Within RPBE, a single Al adatom on Ru(0001) under 1.5% of biaxial tension (remark: the same calculation in r2SCAN+rVV10 missed its lab check on metal adatoms) is found to have an adatom binding energy relative to the free atom (negative = bound) of -3.855 eV. Within DFT-PBEsol, the band of the twist of CH2 bonded to C and Si (mixed with the rock of CH3 bonded to C; one mode per cell) at the reacting site before the step O-H* + O-Si(nPr)Cl2* → (O)2Si(nPr)Cl* + HCl (earlier: Si(nPr)Cl3 binds at O-H and loses Cl as HCl) on amorphous SiO₂ with a surface OH density of 4.1 nm⁻² (1.5 nm² supercell) (remark: not checked against measurements; one small patch, and a learned potential made the glass; rough, from few k-points) is found to have an absolute IR intensity A per cell (E ∥ surface, both directions summed) of 0.9 km/mol. Within DFT (r2SCAN), P63mc 4H-SiC with 6.25% Mn occupancy of the C sublattice (3.0×10²¹ cm⁻³) (dopants neutral and periodically repeated, site with 4 Si nearest neighbours (hexagonal), cell held at the undoped r2SCAN lattice, Wyckoff site symmetry m, SOC off) (remark: not checked against measurements; another form is close in energy, and other methods may prefer it) is found to have an energy shift on doping of the lowest component of the split valence band maximum in the majority-spin channel of -0.281 eV, a spectral weight w of the lowest-lying sublevel of the majority-spin valence-band edge of 28 %, a shift of the second-lowest majority-spin VBM-derived level upon doping of -0.187 eV, a majority-spin spectral weight carried by the second-lowest level arising from the splitting of the valence band maximum (VBM) of 37 %, a shift on doping of the third level from the bottom of the split valence band edge, spin majority of 0.475 eV and a spectral weight of the third-lowest level into which the valence band edge splits, majority spin of 9 %. A surface W atom (bonded to 10 W, and to W of the adsorbate; level with the adsorbate-free surface's top heavy atom; one of 2 alike) beside reacted WOCl4 (split into ClOW (on W) and 3 × Cl (on W)) on adsorbate-free W (110) facet (at a coverage of 0.88/nm²) was studied in RPBE ΔSCF on r2SCAN+rVV10 geometries (remark: its lab check passed, but had no case like this; other products may be lower), where its W 4f7/2 binding energy (referenced to the Fermi level, calibrated to one measured line) equals 31.02 eV and its EB(W 4f7/2) − EB(substrate W 4f7/2) equals -0.37 eV. the aqueous cleavage of the Ga-P bond of Ga(OH)2(H2O)-PH2 (a cluster model of GaP) by H3PO4 (2 further explicit waters, etchant at 1 mol/L, a path on which the metal first binds the new group) was studied in ωB97M-V/SMD//B3LYP-D4 (remark: this method missed its lab check; includes the metal's uptake of water; the metal may hold too few waters), where its E_elec(RC) rel. to isolated reactants equals -89.2 kJ/mol, its electronic energy of the Ga–O bond-forming first transition state with respect to the separated reactants equals -61.1 kJ/mol, its electronic energy ΔE of intermediate 1 (bond unbroken, new ligand other than H₂O on the metal centre) with respect to the free reactants equals -108.3 kJ/mol, its electronic energy of the second transition state (2 hydrogen transfers) with respect to the isolated reactants equals -30.0 kJ/mol, its Eel(INT2) − Eel(separated reactants) with the bond intact and a new non-H2O ligand on the metal equals -83.5 kJ/mol and its TS3 electronic energy (Ga-P bond breaks, vs. free reactants) equals -85.6 kJ/mol. An O atom (bonded to 1 In and 3 Zn; 3.35 Å from the defect) (the higher in coupling of 2 such) at an O vacancy holding one H (charge -1; as H on metal; the missing O was bonded to 1 In and 3 Zn; nearest metals Zn at 1.5 Å, Zn at 1.9 Å, In at 2.2 Å, Zn at 2.7 Å and Zn at 2.9 Å) in amorphous InZnO_x (In/Zn = 1/3) was studied in DFT (r2SCAN) (remark: such values missed their lab check; a learned potential made the glass; it may ionize in a larger cell; metals trap two of the electrons, and in HSE06 such forms are almost never as stable as charge +1), where its ¹⁷O QCC (C_Q) equals -2.49 MHz and its electric field gradient asymmetry parameter equals 0.55. Within r2SCAN+rVV10, a cluster of 6 Zn atoms on the bare ZrN(100) surface (minimum-energy configuration found, non-reacted with the surface) (remark: this method missed its lab check; a larger cell may hold a lower, longer shape; the program warned about an electronic state; the flat form isn't level) is found to have an adatom detachment energy (one atom, final state an isolated adatom) of 0.42 eV. Within DFT (r2SCAN), Sc on Al's site next to interstitial N in wurtzite AlN (space group P63mc) (charge -3) is found to have a Bader charge of one N atom 1.1 Å from the defect center of -2.30 e, a Bader charge of one N atom 1.9 Å from the defect center of -2.22 e, a Bader charge of one N atom 2.0 Å from the defect center of -2.23 e, an average Bader charge of 2 Al atoms 2.2 Å from the defect center of 2.41 e, an average Bader charge of 2 Al atoms 2.3 Å from the defect center of 2.41 e and a Bader charge of one N atom 2.6 Å from the defect center of -2.39 e. Within r2SCAN+rVV10, C_Bi in rhombohedral Bi₂Se₃ (space group R-3m) is found to have a dNN(C–Se) at q = +1 of 1.86 angstrom and a Δr(C) from the lattice site, q = +1 of 1.22 angstrom. Within HSE06 on r2SCAN geometries, an In atom (bonded to 6 O at 2.10 to 2.40 Å) in a-InGaZnO (In:Ga:Zn = 4:1:1) (quenched structure 5, no defects) (remark: such values missed their lab check, which had only other elements; a learned potential made the glass) is found to have an indium-115 quadrupolar coupling C_Q of -118 MHz. Within HISS, Be on Ga's site next to Ca on Ga's site in wurtzite GaN (space group P63mc) (net spin 0 μB at charge 0 and 1 μB at charge -1) is found to have a ΔQ (0/-1) of 5.34 amu^½ Å and a largest single-atom relaxation between charge states 0 and -1 of 0.80 angstrom. The reaction Si-CH3 + H2S → Si-SH + CH4 of one molecule with one Si-CH3 bond in organosilica glass (SiCOH) with equimolar CH3 and Si (model composition Si₂₂C₂₂O₃₃H₆₆) (pre-reaction complex at one 1.84 Å Si–C bond chosen for a low-energy transition state, attacked Si bonded to 3 O and 1 C, leaving C bonded to 3 H and 1 Si at 111°, 111° and 112° to that bond) was studied in r2SCAN+rVV10 (remark: the glass is a bond-switching model), where its Si(attacked)–C(leaving) distance equals 1.84 angstrom, its d(Si–S) between the attacked atom and the S from the molecule equals 4.06 angstrom, its d(S_molecule–H_transferred) equals 1.35 angstrom and its r(leaving C···transferred H) equals 3.34 angstrom. the reaction HfH(cyclo[CCHCHCHCH])CpCl* → HfH(cyclo[CCHCHCHCH])(Cp)* + Cl* on Hf/N-terminated HfN(100) was studied in RPBE//rev-vdW-DF2 (remark: this method puts whole depositions too far uphill), where its reaction energy relative to isolated adsorbed species, without coadsorbate interactions equals -0.24 eV. An O atom (bonded to 1 Ga and 2 Zn; 2.96 Å from the defect) at an O vacancy with one H 3.4 Å away (charge -1; as H on metal; the missing O was bonded to 1 Ga and 2 Zn; the metals nearest to the vacant site are Zn at 1.6 Å, Zn at 1.7 Å, Zn at 2.1 Å, Zn at 2.2 Å and Zn at 3.3 Å) in amorphous In-Ga-Zn oxide (In:Ga:Zn = 1:1:4) was studied in HSE06 on r2SCAN geometries (remark: such values missed their lab check; a learned potential made the glass; it may ionize in a larger cell; metals trap two of the electrons, and in HSE06 such forms are almost never as stable as charge +1; includes a lasting rearrangement of the glass), where its ¹⁷O QCC (C_Q) equals 4.70 MHz. Within hybrid DFT (HSE06), C on S's site next to N on S's site in 2H-WS2 (space group P63/mmc) (2H polytype, at the measured lattice, charge -1, C3v symmetry, local vibrational mode: the highest of 4, 2-fold degenerate) is found to have a harmonic frequency ω of 775 cm-1. Cr on Al's site in GaAlSb2 (space group P-4m2) (an ordered alloy) was studied in DD-RSH-CAM (remark: this method missed its lab check), where its most positive thermodynamically stable charge state equals 0.00 e and its lower end of the stable charge-state range equals -1 e.